cubic AlN (aluminium nitride) (F-43m), (111) face, 20.2 Å slab, with a stepped cut in a cell of 6.18 × 6.18 Å at 60°, on one of the slab's two faces, for the N atom 0.82 Å below the outermost atom by DFT (r2SCAN) (remark: may depend on the slab's thickness) => Bader charge -2.36 e, shortest N-Al distance 1.852 Å
orthorhombic NiSi (nickel monosilicide) (Pnma), (100) face, MnP-type structure, axes b < a < c, 15.3 Å slab, with a stepped cut in a cell of 6.49 × 6.49 Å at 118°, on one of the slab's two faces, for the Si atom 0.68 Å below the outermost atom by DFT (r2SCAN) (remark: may depend on the slab's thickness) => Bader charge 0.47 e, shortest Si-Ni distance 2.251 Å
cubic TiC (titanium(IV) carbide) (Fm-3m), (210) face, 15.5 Å slab, with a stepped cut in a cell of 4.33 × 9.68 Å, on one of the slab's two faces, for the Ti atom 0.08 Å below the outermost atom by DFT (r2SCAN) (remark: may depend on the slab's thickness) => Bader charge 1.67 e, shortest Ti-C distance 1.964 Å
tetragonal Pt2Si (diplatinum silicide) (I4/mmm), (001) face, 17.9 Å slab, with a stepped cut in a cell of 5.58 × 5.58 Å, for the outermost Si atom by DFT (r2SCAN) => Bader charge 1.37 e, shortest Si-Pt distance 2.332 Å
LiNbO3 (R3c), (10-11) surface, LiNbO3-type structure, 16.9 Å slab, with a stepped cut in a cell of 5.50 × 9.11 Å at 94°, on one of the slab's two faces, for the O atom 0.91 Å below the outermost atom by DFT (r2SCAN) (remark: may depend on the slab's thickness; the slab may have begun to change phase, so it may depend on the thickness) => Bader charge -1.25 e, shortest O-Nb distance 1.89 Å
orthorhombic ZrSi2 (zirconium disilicide) (Cmcm), (010) face, C49 structure, axes c < a < b, 22.3 Å slab, with a stepped cut in a cell of 3.67 × 7.37 Å, on one of the slab's two faces, for the outermost Si atom by DFT (r2SCAN) => Bader charge (the lower of its 2 distinct values) -0.64 e, Bader charge (the higher of its 2 distinct values) -0.44 e, shortest Si-Si distance (the lower of its 2 distinct values) 2.295 Å, shortest Si-Si distance (the higher of its 2 distinct values) 2.309 Å
Re (P63/mmc), (10-11) surface, 16.8 Å slab, cut between atomic planes 1.75 Å apart, reconstructed in a cell of 5.24 × 5.51 Å at 105°, for the Re atom 0.29 Å below the outermost atom by DFT (r2SCAN) (remark: in r2SCAN the structure is unstable, or nearly so, even before it's strained) => Bader charge -0.07 e, shortest Re-Re distance 2.547 Å
SiO2 (P3121), (10-10) surface, α-quartz structure, 17.0 Å slab, a corrugated cut whose sides interlock by 1.15 Å, with O outermost on both sides, reconstructed in a cell of 7.31 × 7.31 Å at 96°, on one of the slab's two faces, for the O atom 1.11 Å below the outermost atom by DFT (r2SCAN) (remark: the slab may have begun to change phase, so it may depend on the thickness; may depend on the slab's thickness) => Bader charge -1.62 e, shortest O-Si distance 1.656 Å
hexagonal Cd (elemental cadmium) (P6_3/mmc), (10-10) face, 15.4 Å slab, cut between atomic planes 1.71 Å apart, reconstructed in a cell of 2.96 × 11.61 Å, for the outermost Cd atom by DFT (r2SCAN) (remark: may depend on the slab's thickness) => Bader charge 0.02 e, shortest Cd-Cd distance 2.959 Å
hexagonal MoC (molybdenum monocarbide) (P-6m2), (0001) face, WC-type structure, 16.9 Å slab, with a stepped cut in a cell of 5.82 × 5.82 Å at 60°, on one of the slab's two faces, for the Mo atom 1.33 Å below the outermost atom by DFT (r2SCAN) => Bader charge 0.99 e, shortest Mo-C distance 2.102 Å
cubic NiGa (Pm-3m), (111) face, 16.6 Å slab, with a stepped cut in a cell of 4.07 × 7.05 Å, for the Ga atom 0.30 Å below the outermost atom by DFT (r2SCAN) => Bader charge 0.25 e, shortest Ga-Ni distance 2.392 Å